Relaxed structures from a DFT study of interstitial Al at the Si core of the basal 30° Shockley partial in SiC (P63mc)

They can include metastable forms and reference structures, such as a clean host or a free molecule. Learned potentials proposed many of the starting structures, and made any amorphous part.

The defect in the dipole's cell (AlC448Si448, net moment 1 μB), relaxed in r2SCAN:
897
Lattice="19.1785 -20.1684 -0.681 18.2296 20.1684 0.7312 0 0 12.3107" pbc="T T T"
Si 11.867 0.266 0.043
C 24.264 -2.805 0.087
Si 20.798 -2.194 0.118
C 15.39 -0.329 0.079
C 17.274 -17.956 0.199
Si 20.838 -17.331 0.203
C 20.891 -5.35 0.24
Si 19.098 -4.727 0.225
C 19.039 -2.831 0.151
Si 15.485 -2.217 0.188
C 15.554 -15.433 0.287
C 20.889 -15.441 0.255
Si 19.115 -14.808 0.264
C 19.142 -12.912 0.293
C 24.503 -12.926 0.321
Si 15.585 -12.287 0.324
Si 20.926 -12.29 0.296
C 15.593 -10.402 0.324
C 20.932 -10.398 0.306
Si 17.368 -9.771 0.302
Si 22.713 -9.764 0.33
C 17.36 -7.878 0.283
C 22.703 -7.862 0.323
Si 15.581 -7.26 0.296
Si 20.915 -7.244 0.285
C 15.56 -5.374 0.268
Si 13.779 -4.754 0.308
Si 24.458 -4.689 0.273
C 13.738 -2.861 0.272
Si 10.249 -2.317 0.336
C 13.806 -12.901 0.36
C 10.258 -10.386 0.421
C 26.289 -10.404 0.397
Si 12.037 -9.772 0.372
C 12.034 -7.89 0.353
Si 10.254 -7.283 0.414
Si 26.286 -7.195 0.42
C 10.25 -5.411 0.419
C 26.283 -5.256 0.41
Si 28.071 -9.768 0.465
C 28.067 -7.853 0.501
Si 8.48 -4.783 0.495
C 8.487 -2.905 0.536
C 31.686 -5.357 0.623
Si 29.906 -4.712 0.582
Si 8.668 0.249 0.593
C 3.225 -2.843 0.674
C 29.957 -2.819 0.67
Si 5.002 -2.22 0.655
Si 31.773 -2.19 0.722
C 5.077 -0.326 0.753
C 31.899 -0.296 0.843
Si 3.329 0.314 0.784
Si 35.43 0.322 0.849
Si 30.147 0.338 0.925
C 3.428 2.204 0.88
Si 7.051 2.788 0.943
C 8.848 2.115 0.991
C 30.203 2.244 1.026
Si 33.742 2.846 0.966
C 7.091 4.685 1.002
Si 5.304 5.338 0.971
Si 7.113 7.86 1.049
Si 28.476 2.974 1.125
C 28.493 4.837 1.143
Si 10.698 5.296 1.126
Si 32.018 5.376 1.066
C 10.691 7.21 1.131
Si 26.711 5.427 1.22
C 26.708 7.304 1.219
Si 12.474 7.851 1.211
Si 28.489 7.909 1.162
C 12.469 9.749 1.224
Si 24.928 10.403 1.221
C 24.93 12.284 1.22
Si 25.035 0.408 1.341
C 24.991 2.286 1.285
Si 23.214 2.882 1.344
C 12.496 4.683 1.259
C 17.863 4.728 1.35
C 23.177 4.765 1.303
Si 16.075 5.35 1.324
Si 21.399 5.38 1.327
C 16.053 7.246 1.284
C 21.382 7.27 1.3
Si 17.828 7.877 1.302
Si 23.152 7.903 1.274
C 17.82 9.766 1.294
C 23.15 9.781 1.26
Si 14.253 10.387 1.269
Si 19.599 10.401 1.292
C 14.261 12.287 1.294
C 19.608 12.294 1.302
Si 12.481 12.918 1.268
Si 17.833 12.916 1.315
Si 23.161 12.911 1.269
C 23.177 14.793 1.303
Si 21.414 15.432 1.343
C 14.338 2.19 1.416
C 19.702 2.219 1.408
Si 12.522 2.786 1.351
Si 17.913 2.84 1.414
C 17.86 14.805 1.35
Si 16.089 15.438 1.355
C 16.144 17.333 1.419
Si 17.931 17.965 1.43
Si 27.06 -1.433 1.476
C 23.334 -0.29 1.486
Si 19.797 0.325 1.515
C 18.012 19.86 1.505
C 18.052 -0.319 1.562
Si 14.448 0.3 1.593
C 19.935 -17.958 1.728
Si 18.17 -17.328 1.746
C 16.387 -2.845 1.726
C 21.723 -2.817 1.688
Si 18.141 -2.208 1.678
Si 23.495 -2.177 1.666
C 12.66 -0.35 1.69
C 18.217 -15.438 1.797
Si 16.448 -14.805 1.825
Si 21.794 -14.815 1.803
C 21.82 -12.916 1.833
Si 18.252 -12.289 1.836
C 18.26 -10.401 1.84
Si 20.038 -9.768 1.841
C 14.694 -7.879 1.844
C 20.029 -7.871 1.826
Si 18.245 -7.252 1.815
C 18.222 -5.364 1.776
C 23.576 -5.336 1.818
Si 16.437 -4.738 1.788
Si 21.776 -4.716 1.773
Si 12.825 -2.233 1.804
C 16.472 -12.911 1.854
Si 12.925 -12.272 1.909
Si 23.607 -12.295 1.857
C 12.929 -10.394 1.903
C 23.61 -10.397 1.876
Si 14.703 -9.77 1.865
Si 25.395 -9.762 1.926
C 25.387 -7.849 1.94
Si 12.913 -7.264 1.88
Si 23.595 -7.235 1.866
C 12.893 -5.378 1.864
Si 11.113 -4.756 1.941
C 11.066 -2.83 1.949
Si 9.365 -9.771 1.969
C 9.363 -7.896 1.958
Si 7.591 -7.274 2.019
C 7.599 -5.398 2.044
Si 27.252 -4.715 2
Si 28.989 -7.252 2.061
C 29.023 -5.37 2.095
Si 5.841 -4.748 2.107
Si 7.666 -2.258 2.118
Si 32.596 -4.727 2.188
C 5.878 -2.855 2.167
Si 2.354 -2.207 2.224
C 7.828 -0.366 2.197
C 27.515 -2.932 2.332
C 32.654 -2.827 2.265
Si 29.258 -2.219 2.325
Si 34.45 -2.201 2.288
C 2.426 -0.312 2.301
Si 0.674 0.32 2.326
Si 6.027 0.288 2.281
C 34.537 -0.306 2.379
Si 32.778 0.328 2.415
C 6.127 2.175 2.45
Si 4.346 2.821 2.436
C 29.412 -0.349 2.488
Al 27.742 0.615 2.49
C 32.851 2.22 2.501
C 4.396 4.713 2.493
Si 9.78 2.727 2.621
Si 31.096 2.863 2.563
C 9.791 4.645 2.629
C 31.127 4.754 2.611
Si 8.001 5.309 2.565
C 8.009 7.22 2.593
C 27.618 2.483 2.698
Si 29.371 5.424 2.68
C 29.378 7.302 2.693
Si 9.794 7.847 2.661
C 9.791 9.751 2.692
Si 25.857 2.945 2.795
C 25.817 4.814 2.779
Si 13.394 5.328 2.8
Si 24.051 5.409 2.826
C 13.376 7.229 2.765
C 18.721 7.256 2.847
C 24.04 7.292 2.81
Si 15.155 7.864 2.813
Si 20.494 7.886 2.84
Si 25.818 7.908 2.765
C 15.148 9.756 2.812
C 20.487 9.772 2.828
C 25.816 9.782 2.752
Si 11.578 10.381 2.758
Si 16.929 10.393 2.832
Si 22.263 10.405 2.805
C 11.588 12.28 2.792
C 16.939 12.29 2.849
C 22.27 12.293 2.81
Si 15.161 12.912 2.843
Si 20.499 12.916 2.842
C 26.073 -0.388 2.896
C 11.605 2.136 2.894
C 22.352 2.229 2.9
Si 15.236 2.825 2.943
Si 20.572 2.85 2.932
C 15.189 4.714 2.864
C 20.526 4.738 2.879
Si 18.744 5.362 2.881
C 15.191 14.804 2.881
C 20.522 14.802 2.876
Si 18.756 15.436 2.898
Si 22.439 0.335 3.012
C 17.034 2.207 2.963
C 18.803 17.33 2.958
C 15.398 -0.333 3.123
C 20.694 -0.31 3.071
Si 17.143 0.312 3.075
C 19.043 -2.833 3.231
Si 20.806 -2.199 3.201
C 17.276 -17.955 3.277
Si 20.839 -17.332 3.278
C 20.89 -15.442 3.332
Si 19.115 -14.809 3.341
C 15.56 -5.375 3.342
C 20.892 -5.355 3.318
Si 19.099 -4.729 3.304
C 13.739 -2.866 3.328
C 24.46 -2.839 3.259
Si 15.486 -2.221 3.252
Si 11.788 0.256 3.291
C 15.555 -15.432 3.364
C 13.808 -12.9 3.438
C 19.142 -12.913 3.37
C 24.5 -12.925 3.398
Si 15.586 -12.287 3.4
Si 20.926 -12.291 3.373
C 15.593 -10.402 3.398
C 20.932 -10.399 3.383
Si 12.038 -9.771 3.448
Si 17.369 -9.772 3.379
Si 22.713 -9.767 3.408
C 12.034 -7.89 3.43
C 17.361 -7.879 3.359
C 22.704 -7.864 3.402
Si 15.582 -7.26 3.373
Si 20.916 -7.247 3.363
Si 13.78 -4.757 3.38
Si 24.478 -4.734 3.365
C 10.258 -10.385 3.499
C 26.288 -10.408 3.475
Si 28.075 -9.779 3.545
Si 10.253 -7.285 3.482
Si 26.287 -7.24 3.503
C 10.248 -5.414 3.489
C 26.285 -5.346 3.49
Si 26.255 -2.294 3.523
C 28.074 -7.873 3.579
Si 8.477 -4.789 3.584
C 8.474 -2.916 3.647
Si 10.227 -2.315 3.596
C 31.705 -5.371 3.708
Si 29.935 -4.73 3.682
C 3.225 -2.843 3.745
Si 5.003 -2.22 3.724
C 30.075 -2.847 3.843
C 5.086 -0.325 3.796
Si 3.333 0.313 3.841
Si 8.593 0.264 3.842
Si 31.83 -2.192 3.85
Si 35.435 0.322 3.93
C 31.917 -0.295 3.973
Si 30.163 0.347 4.024
C 3.431 2.203 3.954
Si 7.037 2.803 4.027
Si 33.744 2.847 4.044
Si 5.3 5.342 4.049
C 8.813 2.139 4.088
C 30.217 2.245 4.113
C 7.083 4.695 4.081
Si 32.02 5.377 4.143
Si 7.112 7.857 4.127
C 10.216 -0.506 4.158
Si 28.487 2.959 4.217
C 28.497 4.829 4.243
Si 10.699 5.296 4.2
C 10.691 7.209 4.208
Si 28.49 7.911 4.242
C 25.011 2.223 4.338
C 12.502 4.688 4.33
Si 26.716 5.425 4.299
C 26.711 7.303 4.297
Si 12.475 7.848 4.29
C 12.47 9.745 4.306
C 23.15 9.78 4.338
Si 14.255 10.383 4.348
Si 24.928 10.404 4.298
C 24.931 12.285 4.296
Si 12.489 12.908 4.346
Si 23.161 12.912 4.344
Si 25.122 0.314 4.435
Si 12.535 2.796 4.423
Si 23.23 2.855 4.413
C 17.862 4.726 4.428
C 23.186 4.748 4.378
Si 16.074 5.348 4.402
Si 21.406 5.372 4.405
C 16.052 7.244 4.363
C 21.385 7.264 4.379
Si 17.828 7.876 4.38
Si 23.154 7.902 4.352
C 17.82 9.764 4.372
Si 19.599 10.4 4.369
C 14.267 12.281 4.374
C 19.608 12.293 4.38
Si 17.834 12.914 4.393
C 17.862 14.804 4.429
C 23.178 14.794 4.376
Si 16.093 15.437 4.435
Si 21.414 15.433 4.418
C 23.363 -0.309 4.545
C 14.354 2.192 4.487
C 19.698 2.217 4.485
Si 17.91 2.837 4.492
C 16.149 17.333 4.501
Si 17.935 17.964 4.51
C 18.034 -0.319 4.64
Si 19.788 0.322 4.591
C 18.014 19.86 4.586
C 12.843 -0.366 4.745
Si 14.531 0.299 4.654
C 19.939 -17.959 4.806
Si 18.172 -17.329 4.824
C 16.376 -2.842 4.804
C 21.728 -2.828 4.758
Si 18.134 -2.208 4.753
Si 23.498 -2.195 4.751
C 18.218 -15.439 4.875
Si 16.448 -14.804 4.903
Si 21.79 -14.812 4.881
C 16.472 -12.91 4.932
C 21.817 -12.915 4.911
Si 18.252 -12.29 4.914
Si 23.605 -12.297 4.935
C 18.259 -10.401 4.918
Si 14.708 -9.775 4.942
Si 20.037 -9.769 4.919
C 14.705 -7.892 4.921
C 20.027 -7.873 4.903
Si 18.243 -7.253 4.893
C 12.926 -5.417 4.94
C 18.218 -5.364 4.853
C 23.578 -5.35 4.905
Si 16.432 -4.737 4.866
Si 21.779 -4.725 4.85
Si 12.869 -2.26 4.877
Si 12.928 -12.269 4.987
C 12.93 -10.392 4.98
C 23.608 -10.401 4.955
Si 9.367 -9.767 5.047
Si 25.393 -9.772 5.008
C 9.366 -7.887 5.037
C 25.385 -7.866 5.025
Si 12.93 -7.284 4.957
Si 23.596 -7.244 4.95
Si 11.153 -4.836 5.015
Si 27.204 -4.702 5.045
C 11.165 -3.007 5.018
Si 7.59 -7.275 5.098
Si 28.973 -7.244 5.138
C 7.592 -5.403 5.125
C 27.226 -2.777 5.064
C 28.989 -5.343 5.171
Si 5.831 -4.754 5.185
C 5.846 -2.868 5.247
Si 7.603 -2.25 5.2
Si 32.607 -4.73 5.27
Si 2.362 -2.208 5.303
Si 29.07 -2.164 5.297
C 7.616 -0.357 5.298
C 32.694 -2.836 5.366
Si 34.47 -2.201 5.38
C 2.446 -0.312 5.378
Si 0.684 0.318 5.404
Si 5.931 0.304 5.373
C 29.19 -0.27 5.525
C 34.555 -0.305 5.465
Si 32.806 0.334 5.499
C 6.103 2.189 5.53
Si 4.335 2.832 5.516
C 32.86 2.225 5.584
Si 31.105 2.868 5.643
C 4.389 4.721 5.572
Si 8.003 5.309 5.642
Si 9.799 2.74 5.689
C 9.797 4.652 5.706
C 31.133 4.757 5.69
C 8.009 7.22 5.671
Si 9.795 7.844 5.74
C 27.601 2.374 5.758
C 25.823 4.793 5.849
Si 29.38 5.435 5.758
C 13.375 7.226 5.845
C 29.382 7.309 5.772
Si 25.819 7.911 5.84
C 9.791 9.748 5.773
C 25.817 9.785 5.828
Si 11.574 10.384 5.837
C 10.244 -0.515 5.897
Si 25.843 2.918 5.857
C 15.187 4.713 5.944
Si 13.392 5.325 5.881
Si 24.053 5.401 5.901
C 18.721 7.256 5.924
C 24.043 7.286 5.886
Si 15.154 7.863 5.892
Si 20.494 7.886 5.916
C 15.147 9.755 5.892
C 20.488 9.772 5.905
Si 16.929 10.392 5.91
Si 22.264 10.406 5.883
C 11.578 12.29 5.869
C 16.94 12.288 5.928
C 22.272 12.294 5.888
Si 15.163 12.91 5.922
Si 20.5 12.917 5.919
C 25.961 -0.297 5.999
C 11.637 2.155 5.954
C 17.029 2.207 6.043
C 22.357 2.227 5.972
Si 15.231 2.824 6.023
Si 20.574 2.849 6.005
C 20.527 4.737 5.955
Si 18.744 5.362 5.958
C 15.198 14.801 5.962
C 20.524 14.803 5.954
Si 18.758 15.437 5.977
C 18.808 17.332 6.038
C 20.698 -0.311 6.137
Si 22.449 0.333 6.074
Si 27.606 0.552 6.119
C 15.387 -0.329 6.232
Si 11.867 0.266 6.198
Si 17.134 0.313 6.17
C 19.042 -2.834 6.302
C 24.429 -2.807 6.339
Si 15.482 -2.218 6.34
Si 20.805 -2.2 6.271
C 17.278 -17.954 6.357
Si 20.838 -17.332 6.358
C 15.557 -15.431 6.444
C 20.889 -15.441 6.41
Si 19.115 -14.808 6.42
C 19.141 -12.913 6.448
C 17.36 -7.879 6.438
Si 20.914 -7.248 6.441
C 15.558 -5.375 6.422
C 20.89 -5.357 6.395
Si 19.098 -4.73 6.379
Si 24.472 -4.708 6.444
C 13.735 -2.862 6.426
Si 26.211 -2.142 6.431
C 13.808 -12.899 6.516
C 24.502 -12.928 6.476
Si 15.587 -12.286 6.48
Si 20.925 -12.291 6.451
C 15.593 -10.402 6.479
C 20.931 -10.4 6.462
Si 12.038 -9.771 6.527
Si 17.369 -9.772 6.457
Si 22.712 -9.768 6.487
C 12.034 -7.889 6.508
C 22.701 -7.868 6.483
Si 15.581 -7.26 6.451
Si 13.778 -4.755 6.463
Si 10.249 -2.317 6.491
C 10.258 -10.385 6.577
C 26.289 -10.41 6.555
Si 28.072 -9.776 6.623
Si 10.254 -7.283 6.569
Si 26.283 -7.229 6.576
C 10.25 -5.411 6.574
C 26.277 -5.321 6.557
C 28.068 -7.865 6.657
Si 8.48 -4.783 6.65
Si 29.908 -4.705 6.741
C 8.487 -2.905 6.691
Si 8.668 0.249 6.748
C 31.684 -5.355 6.781
C 3.226 -2.844 6.83
C 29.963 -2.807 6.828
Si 5.002 -2.22 6.811
Si 31.779 -2.193 6.888
C 5.078 -0.326 6.909
Si 3.33 0.313 6.94
C 31.895 -0.296 7.013
Si 35.439 0.323 7.011
C 3.429 2.204 7.036
Si 30.155 0.346 7.078
C 8.848 2.115 7.147
Si 7.051 2.788 7.098
Si 33.747 2.849 7.125
Si 5.304 5.337 7.126
C 30.208 2.245 7.181
C 7.091 4.685 7.157
Si 32.022 5.379 7.223
Si 7.112 7.856 7.206
Si 28.485 2.977 7.282
C 28.494 4.833 7.305
Si 10.698 5.296 7.282
C 10.691 7.21 7.288
Si 28.49 7.912 7.319
C 24.992 2.261 7.425
C 12.496 4.683 7.415
Si 26.714 5.429 7.369
C 16.052 7.246 7.44
C 26.71 7.305 7.37
Si 12.474 7.851 7.369
Si 23.154 7.901 7.428
C 12.468 9.75 7.384
C 17.82 9.765 7.45
C 23.15 9.78 7.415
Si 14.252 10.387 7.426
Si 19.599 10.401 7.446
Si 24.928 10.403 7.377
C 24.931 12.284 7.375
Si 12.479 12.919 7.423
Si 23.161 12.911 7.424
Si 25.059 0.364 7.528
Si 12.522 2.786 7.507
Si 23.216 2.872 7.492
C 17.861 4.728 7.504
C 23.179 4.758 7.455
Si 16.074 5.351 7.479
Si 21.401 5.377 7.482
C 21.383 7.268 7.457
Si 17.828 7.877 7.457
C 14.259 12.288 7.451
C 19.608 12.293 7.457
Si 17.834 12.915 7.471
C 17.863 14.803 7.508
C 23.178 14.793 7.458
Si 16.094 15.437 7.516
Si 21.415 15.432 7.498
C 23.327 -0.292 7.638
C 14.338 2.19 7.571
C 19.696 2.219 7.558
Si 17.91 2.84 7.566
C 16.157 17.332 7.588
Si 17.939 17.965 7.593
C 18.043 -0.32 7.709
Si 14.447 0.299 7.748
Si 19.786 0.325 7.659
C 18.018 19.86 7.665
C 21.711 -2.822 7.834
Si 18.131 -2.209 7.824
Si 23.478 -2.177 7.821
C 12.659 -0.351 7.845
C 19.937 -17.957 7.885
Si 18.172 -17.327 7.903
C 18.218 -5.366 7.929
Si 16.435 -4.739 7.942
Si 21.773 -4.72 7.926
C 16.38 -2.846 7.877
C 18.219 -15.437 7.954
Si 16.449 -14.803 7.982
Si 21.794 -14.815 7.958
C 16.473 -12.911 8.01
C 21.819 -12.916 7.988
Si 18.252 -12.29 7.992
Si 23.607 -12.296 8.013
C 18.259 -10.401 7.996
C 23.609 -10.4 8.032
Si 14.703 -9.77 8.02
Si 20.037 -9.77 7.996
C 14.694 -7.879 7.999
C 20.026 -7.874 7.981
Si 12.913 -7.264 8.035
Si 18.244 -7.254 7.97
Si 23.593 -7.236 8.026
C 12.893 -5.378 8.019
C 23.573 -5.338 7.979
C 27.209 -2.722 8.005
Si 12.824 -2.233 7.959
Si 12.925 -12.273 8.065
C 12.928 -10.395 8.058
Si 9.365 -9.77 8.125
Si 25.393 -9.765 8.085
C 9.363 -7.895 8.114
C 25.383 -7.855 8.1
Si 11.113 -4.756 8.097
Si 27.19 -4.659 8.097
C 11.065 -2.83 8.104
Si 7.591 -7.273 8.175
Si 28.967 -7.226 8.213
C 7.6 -5.398 8.2
C 28.976 -5.32 8.241
Si 5.841 -4.748 8.262
Si 32.589 -4.723 8.345
C 5.879 -2.855 8.323
Si 7.667 -2.258 8.274
C 32.644 -2.826 8.424
Si 2.357 -2.207 8.382
Si 29.058 -2.156 8.352
Si 34.445 -2.2 8.449
C 7.828 -0.366 8.352
Si 6.028 0.288 8.437
C 2.428 -0.312 8.458
C 34.534 -0.304 8.536
Si 0.677 0.321 8.483
Si 27.627 0.561 8.481
C 29.268 -0.285 8.618
Si 32.775 0.331 8.574
C 6.128 2.175 8.605
Si 4.346 2.82 8.592
C 4.396 4.713 8.649
C 32.851 2.222 8.658
Si 31.097 2.866 8.721
Si 8.001 5.309 8.721
C 8.009 7.22 8.75
C 27.611 2.379 8.84
Si 9.78 2.727 8.777
C 9.791 4.645 8.785
C 31.128 4.755 8.765
Si 29.372 5.422 8.84
C 29.377 7.3 8.85
Si 9.794 7.848 8.818
Si 25.846 2.953 8.927
C 25.829 4.816 8.921
C 13.376 7.23 8.922
Si 25.819 7.908 8.919
C 9.789 9.753 8.85
C 25.816 9.782 8.906
Si 11.571 10.391 8.914
C 11.572 12.299 8.946
C 11.606 2.136 9.05
C 22.337 2.243 9.046
C 15.189 4.714 9.019
C 20.52 4.743 9.033
Si 13.394 5.329 8.956
Si 18.74 5.365 9.035
Si 24.051 5.41 8.978
C 18.719 7.258 9.001
C 24.042 7.291 8.963
Si 15.154 7.866 8.969
Si 20.491 7.89 8.994
C 15.146 9.758 8.969
C 20.487 9.774 8.982
Si 16.928 10.395 8.988
Si 22.264 10.406 8.96
C 16.936 12.291 9.005
C 22.271 12.293 8.965
Si 15.157 12.915 8.999
Si 20.5 12.916 8.997
C 15.186 14.807 9.037
C 20.523 14.802 9.032
C 26.02 -0.227 9.076
Si 22.402 0.349 9.147
C 17.033 2.208 9.117
Si 15.235 2.825 9.098
Si 20.562 2.856 9.082
Si 18.758 15.436 9.055
C 18.808 17.33 9.118
C 20.666 -0.308 9.211
Si 17.141 0.312 9.229
Si 20.769 -2.196 9.335
C 15.397 -0.333 9.278
C 17.275 -17.955 9.433
Si 20.84 -17.332 9.435
C 19.019 -2.835 9.375
C 24.42 -2.781 9.395
Si 15.484 -2.221 9.406
Si 26.214 -2.096 9.407
Si 11.789 0.255 9.447
C 15.556 -15.432 9.519
C 20.89 -15.441 9.488
Si 19.116 -14.808 9.497
C 19.142 -12.913 9.526
Si 20.926 -12.29 9.528
C 20.931 -10.399 9.539
Si 17.368 -9.772 9.535
C 17.36 -7.879 9.515
Si 15.581 -7.26 9.529
Si 20.913 -7.247 9.518
C 15.56 -5.375 9.497
C 20.885 -5.357 9.47
Si 13.78 -4.757 9.536
Si 19.093 -4.729 9.456
Si 24.468 -4.69 9.514
C 13.738 -2.866 9.484
C 13.808 -12.901 9.593
C 24.501 -12.923 9.554
Si 15.586 -12.287 9.555
C 15.593 -10.402 9.554
C 26.288 -10.403 9.632
Si 12.037 -9.772 9.603
Si 22.712 -9.766 9.563
C 12.034 -7.89 9.586
C 22.701 -7.866 9.558
Si 10.254 -7.284 9.638
Si 26.282 -7.209 9.647
C 10.248 -5.414 9.645
C 26.273 -5.296 9.622
C 10.257 -10.384 9.654
Si 28.071 -9.767 9.699
C 28.065 -7.854 9.732
Si 8.477 -4.789 9.739
Si 29.893 -4.695 9.818
C 8.475 -2.916 9.802
Si 10.228 -2.315 9.752
C 31.674 -5.35 9.857
C 3.227 -2.843 9.902
C 29.928 -2.802 9.907
Si 5.004 -2.22 9.88
Si 31.75 -2.186 9.967
C 5.087 -0.325 9.952
Si 3.335 0.313 9.997
Si 8.594 0.264 9.998
C 31.871 -0.291 10.099
Si 35.434 0.323 10.084
C 3.432 2.203 10.111
Si 30.115 0.359 10.161
C 8.813 2.139 10.243
Si 7.037 2.803 10.183
Si 33.744 2.848 10.2
C 7.083 4.695 10.237
Si 5.301 5.343 10.205
C 10.217 -0.506 10.314
C 30.206 2.247 10.259
Si 32.02 5.377 10.3
Si 7.112 7.86 10.284
Si 28.472 2.928 10.371
C 28.486 4.806 10.387
Si 10.7 5.297 10.356
C 10.691 7.211 10.364
Si 12.474 7.852 10.446
Si 28.489 7.912 10.396
Si 25.02 0.485 10.506
C 24.963 2.342 10.467
C 12.502 4.688 10.486
C 23.167 4.78 10.532
Si 26.714 5.423 10.453
C 16.051 7.245 10.518
C 21.379 7.276 10.534
C 26.71 7.302 10.451
Si 17.827 7.878 10.535
Si 23.152 7.903 10.506
C 12.466 9.753 10.461
C 17.82 9.766 10.527
C 23.15 9.781 10.493
Si 14.251 10.39 10.503
Si 19.598 10.402 10.524
Si 24.928 10.404 10.453
C 14.255 12.291 10.528
C 19.607 12.294 10.535
C 24.931 12.285 10.452
Si 12.474 12.924 10.501
Si 17.832 12.916 10.549
Si 23.162 12.911 10.499
C 23.178 14.794 10.531
C 14.355 2.192 10.643
C 19.697 2.22 10.641
Si 12.535 2.796 10.578
Si 17.909 2.838 10.647
Si 23.198 2.904 10.559
C 17.86 4.727 10.583
Si 16.073 5.349 10.557
Si 21.394 5.388 10.559
C 17.86 14.805 10.584
Si 16.089 15.438 10.59
Si 21.415 15.433 10.574
C 23.303 -0.269 10.671
Si 19.781 0.325 10.744
C 16.144 17.333 10.656
Si 17.932 17.965 10.666
C 18.013 19.86 10.741
Si 23.397 -2.162 10.839
C 18.03 -0.318 10.796
Si 14.533 0.298 10.81
C 21.662 -2.82 10.883
Si 18.13 -2.207 10.908
C 12.845 -0.366 10.902
C 19.938 -17.959 10.961
Si 18.171 -17.328 10.98
C 18.218 -15.438 11.031
Si 21.791 -14.81 11.037
Si 18.243 -7.252 11.048
C 18.217 -5.363 11.009
C 23.571 -5.339 11.047
Si 16.431 -4.736 11.022
Si 21.767 -4.717 10.998
C 16.374 -2.841 10.96
C 27.159 -2.708 11.018
Si 12.871 -2.26 11.033
Si 16.448 -14.804 11.059
C 16.471 -12.91 11.088
C 21.819 -12.912 11.066
Si 12.925 -12.271 11.141
Si 18.252 -12.289 11.069
Si 23.607 -12.293 11.091
C 12.929 -10.393 11.136
C 18.259 -10.401 11.074
C 23.611 -10.395 11.11
Si 14.707 -9.775 11.098
Si 20.037 -9.768 11.074
C 14.705 -7.892 11.077
C 20.027 -7.871 11.059
Si 12.93 -7.284 11.113
Si 23.593 -7.232 11.098
C 12.927 -5.417 11.096
Si 9.367 -9.767 11.203
Si 25.395 -9.756 11.162
C 9.366 -7.887 11.192
C 25.388 -7.839 11.177
Si 11.153 -4.836 11.171
Si 27.172 -4.632 11.173
C 11.166 -3.007 11.174
Si 7.59 -7.275 11.254
Si 28.961 -7.218 11.291
C 7.592 -5.403 11.28
C 28.964 -5.308 11.319
Si 5.831 -4.754 11.341
Si 32.59 -4.725 11.418
C 5.847 -2.868 11.403
Si 7.604 -2.25 11.356
Si 29.005 -2.132 11.446
C 32.647 -2.829 11.489
Si 2.361 -2.207 11.458
Si 34.444 -2.2 11.519
C 7.616 -0.356 11.453
C 2.445 -0.312 11.533
Si 5.931 0.304 11.528
C 34.54 -0.305 11.607
Si 0.682 0.319 11.559
Si 32.785 0.332 11.637
C 29.187 -0.258 11.656
C 6.103 2.189 11.685
C 32.852 2.223 11.732
Si 4.336 2.833 11.672
C 4.39 4.722 11.727
Si 9.799 2.74 11.844
Si 31.096 2.864 11.797
C 31.128 4.754 11.842
Si 8.003 5.31 11.798
C 8.009 7.222 11.827
C 27.585 2.363 11.916
C 9.797 4.653 11.862
Si 29.373 5.427 11.906
C 29.379 7.304 11.922
Si 9.794 7.849 11.895
C 9.788 9.756 11.926
C 25.82 -0.094 12.002
Si 25.834 2.935 12.008
C 25.82 4.806 12.009
Si 13.392 5.325 12.036
C 13.375 7.227 11.999
C 24.041 7.292 12.042
Si 15.154 7.865 12.046
Si 25.818 7.91 11.997
C 15.146 9.758 12.045
C 25.817 9.784 11.984
Si 11.57 10.393 11.991
Si 22.264 10.407 12.038
C 11.568 12.303 12.025
C 22.271 12.295 12.043
Si 25.862 -1.961 12.116
C 10.244 -0.515 12.053
C 11.637 2.155 12.109
C 22.355 2.245 12.13
C 15.188 4.713 12.1
C 20.523 4.742 12.111
Si 18.741 5.364 12.113
Si 24.049 5.41 12.058
C 18.72 7.258 12.079
Si 20.491 7.891 12.073
C 20.487 9.775 12.061
Si 16.928 10.395 12.065
C 16.937 12.291 12.082
Si 15.158 12.915 12.076
Si 20.499 12.917 12.074
C 15.186 14.806 12.112
C 20.524 14.804 12.109
Si 18.757 15.437 12.132
Si 22.435 0.35 12.223
Si 27.583 0.51 12.246
C 17.031 2.208 12.201
Si 15.232 2.824 12.179
Si 20.571 2.855 12.163
C 18.807 17.332 12.192
C 20.692 -0.306 12.297
Si 17.138 0.313 12.33
